Calculated properties

- Mn2Pd3Pt3 intermetallic (space group Pmmm): r2SCAN meta-GGA C11 252 GPa, C12 169 GPa, C13 153 GPa, C22 255 GPa, C23 161 GPa, C33 244 GPa
- scandium tantalum ruthenium boride Sc3Ta3Ru10B4 (space group Amm2): r2SCAN meta-GGA occupation n_3d per Sc atom 1.8, occupied Sc 3d band center relative to the Fermi level -2.03 eV, occupation n_5d per Ta atom 3.7, occupied Ta 5d band center relative to the Fermi level -2.90 eV, occupation n_4d per Ru atom 7.3, occupied Ru 4d band center relative to the Fermi level -2.59 eV